Ti2TaNb3 [P4/mmm, no. 123] (without spin polarization) was studied in PBE, where its calculated band-gap energy equals 0.00 eV.